Ta4OsFe2Ir [R-3m] was studied in PET-OMat-S (machine-learned potential), where its lowest zone-center optical phonon frequency (negative if imaginary) equals 61.37 cm-1.
In3P2As [P3m1] (+1.5% biaxial strain in the (0001) plane, other dimensions held) was studied in LDA, where its lowest zone-center optical phonon frequency (negative if imaginary) equals 43.43 cm-1.
Within MACE-MPA-0 (machine-learned potential), ordered Ta0.75Nb0.25Ru [I4/mmm, no. 139] is found to have a lowest zone-center optical phonon frequency (negative if imaginary) of 67.60 cm-1.
w-BN [P63mc] (+2% biaxial strain in the (10-10) plane, other dimensions held) was studied in GGA-PBEsol, where its lowest zone-center optical phonon frequency (negative if imaginary) equals 463.1 cm-1.
Within GGA-PBE, NiPtSi [F-43m, no. 216] (at 15 GPa) is found to have a lowest zone-center optical phonon frequency (negative if imaginary) of 217.0 cm-1.
O6Pb2ScTa [P4/mmm, no. 123] (started as P4/mmm) was studied in SevenNet-l3i5 (machine-learned potential), where its lowest zone-center optical phonon frequency (negative if imaginary) equals -150.1 cm-1.
ordered Sn2.5Ge0.5Pb2 [Imm2, no. 44] was studied in PET-MAD-S 1.6 (machine-learned potential), where its lowest zone-center optical phonon frequency (negative if imaginary) equals 22.63 cm-1.
Within GGA-PBEsol, ordered Mg0.75Zn0.25O [Cmmm, no. 65] (-1.6% uniaxial strain along [010]) is found to have a lowest zone-center optical phonon frequency (negative if imaginary) of 145.2 cm-1.
Within GGA-PBEsol, Ba2O6SnTi [P4/mmm, no. 123] is found to have a lowest zone-center optical phonon frequency (negative if imaginary) of -248.9 cm-1 and an orientationally averaged electronic relative permittivity εr,∞ of 5.511.
AlCu [P4/mmm] (+1.5% biaxial strain in the (001) plane) was studied in vdW-DF-cx, where its lowest zone-center optical phonon frequency (negative if imaginary) equals 228.8 cm-1.
Within GGA-PBEsol, a sheet of VO2 is found to have a lowest zone-center optical phonon frequency (negative if imaginary) of 300.9 cm-1.
K2CdZnBi2 [P-6m2] was studied in GGA-PBEsol, where its lowest zone-center optical phonon frequency (negative if imaginary) equals -29.33 cm-1.
Ge2O6TiZr [P4/mmm, no. 123] was studied in SevenNet-l3i5 (machine-learned potential), where its lowest zone-center optical phonon frequency (negative if imaginary) equals -314.0 cm-1.
Within r²SCAN, B2PN [P-4m2] is found to have a lowest zone-center optical phonon frequency (negative if imaginary) of 425.6 cm-1.
Within MACE-MPA-0 (machine-learned potential), CoIrSi2 [Pmc21, no. 26] is found to have a lowest zone-center optical phonon frequency (negative if imaginary) of 92.66 cm-1.
A 2D sheet of SeSnTe was studied in PET-OMat-S (machine-learned potential), where its lowest zone-center optical phonon frequency (negative if imaginary) equals -26.48 cm-1.
GaInSc2Se6 [P-3m1, no. 164] was studied in MACE-MPA-0+D3(BJ) (machine-learned potential), where its lowest zone-center optical phonon frequency (negative if imaginary) equals -29.15 cm-1.
Within PET-OMAD-S (machine-learned potential), ordered CdS0.5Se0.5 [P3m1, no. 156] (-0.75% uniaxial strain along [0001]) is found to have a lowest zone-center optical phonon frequency (negative if imaginary) of 35.81 cm-1.
δ-NW [P-6m2, no. 187] was studied in GGA-PBE, where its lowest zone-center optical phonon frequency (negative if imaginary) equals 452.5 cm-1.
Within LDA, PtS2 [P-3m1, no. 164] (+1.6% uniaxial strain along [1-100], other dimensions held) is found to have a lowest zone-center optical phonon frequency (negative if imaginary) of 290.8 cm-1.
CSnTi2 MAX phase (+1.6% biaxial strain in the (0001) plane) was studied in r²SCAN, where its lowest zone-center optical phonon frequency (negative if imaginary) equals 69.73 cm-1.
Cu2O [Pn-3m, no. 224] (+2.4% biaxial strain in the (110) plane) was studied in PBEsol+D3(BJ), where its lowest zone-center optical phonon frequency (negative if imaginary) equals 51.36 cm-1.
Ag2PbS4Zn [I-42m, no. 121] was studied in SevenNet-0 (machine-learned potential), where its lowest zone-center optical phonon frequency (negative if imaginary) equals 39.86 cm-1.
ordered Ge0.9Sn0.1 [R3m, no. 160] was studied in GGA-PBE, where its lowest zone-center optical phonon frequency (negative if imaginary) equals 38.63 cm-1.
Pb3Hf3Al2C2 [P-4m2] was studied in PET-OMat-S (machine-learned potential), where its lowest zone-center optical phonon frequency (negative if imaginary) equals -76.19 cm-1.
Within GGA-PBEsol, cinnabar HgTe [P3121, no. 152] (at 2 GPa) is found to have a lowest zone-center optical phonon frequency (negative if imaginary) of 28.10 cm-1.
As2GeMg [Pna21, no. 33] was studied in PET-OMat-S (machine-learned potential), where its lowest zone-center optical phonon frequency (negative if imaginary) equals 51.57 cm-1.
Within MACE-MPA-0 (machine-learned potential), LiCaSn2 [F-43m] is found to have a lowest zone-center optical phonon frequency (negative if imaginary) of 54.61 cm-1.
Within GGA-PBEsol, B2 AlSc (+1.5% biaxial strain in the (111) plane) is found to have a lowest zone-center optical phonon frequency (negative if imaginary) of 271.5 cm-1.
alpha-Hf was studied in GGA-PBEsol, where its lowest zone-center optical phonon frequency (negative if imaginary) equals 80.44 cm-1.
Within PET-MAD-S 1.6 (machine-learned potential), B2PSb [P3m1, no. 156] is found to have a lowest zone-center optical phonon frequency (negative if imaginary) of 153.1 cm-1.
Within GGA-PBEsol, 2H-CuInO2 [P63/mmc, no. 194] (+2% uniaxial strain along [0001]) is found to have a lowest zone-center optical phonon frequency (negative if imaginary) of 40.84 cm-1.